Calculated properties

compound	symmetry	case	functional	remark	result
Y$_4$RuIr$_2$	R$\bar{3}$m	-	HSE12s	-	density of states within about 0.4 eV of the Fermi level 0.476 states/eV per atom
Sc$_2$Zr$_2$BiAs	I4mm	-	HSE	-	density of states within about 0.4 eV of the Fermi level 0.712 states/eV per atom
NiCo2O4	Imma	Zn substituting for Co (6-fold site), 1 in 8	HSE	doubtful: the run may have ended in a false, metastable or unconverged electronic or spin state	density of states within about 0.4 eV of the Fermi level 0.089 states/eV per atom; spin polarisation near the Fermi level 89.27 %
MgMoIr2	P4/mmm	Pt substituting for Ir, 1 in 16	HSE	-	density of states within about 0.4 eV of the Fermi level 0.395 states/eV per atom
hP12-tungsten diboride	P6$_3$/mmc	Au$_{\mathrm{W}}$, 1 in 16	r²SCAN	-	density of states within about 0.4 eV of the Fermi level 0.255 states/eV per atom
Cr3Si-type Nb$_3$Si	-	Sb$_{\mathrm{Nb}}$, 1 in 24	HSE	-	density of states within about 0.4 eV of the Fermi level 0.615 states/eV per atom
ScTe (scandium monotelluride)	P6$_3$/mmc	-	r²SCAN	-	density of states within about 0.4 eV of the Fermi level 0.650 states/eV per atom
tetragonal yttrium disilicide	-	Pd$_{\mathrm{Si}}$, 1 in 20	LDA	-	density of states within about 0.4 eV of the Fermi level 0.422 states/eV per atom